According to r2SCAN+rVV10, a ZrSi2(010) [Cmcm]/Ti2AlN(0001) [P6_3/mmc] junction has a work of separation of 5.44 J/m2, a d_min (film–substrate) of 2.58 Å and a ΔΦ (ZrSi2 relative to Ti2AlN) of 0.51 eV. According to DFT (r2SCAN), the Si0.5Ge0.5/Si(001) heterostructure with an interfacial Ge or Si atom replaced by Be (1.69×10¹⁴ atoms/cm²) (remark: the alloy is an ordered stand-in) has an E(Ge site, 2nd Si0.5Ge0.5 atomic layer) − E(main interface site) of 0.09 eV, an E(Si site, 2nd Si0.5Ge0.5 atomic layer) − E(main interface site) of 0.00 eV, a ΔE (substituting for Ge in bulk Si0.5Ge0.5, relative to the main interface site) of -0.02 eV and a ΔE (substituting for Si in bulk Si0.5Ge0.5, relative to the main interface site) of -0.10 eV.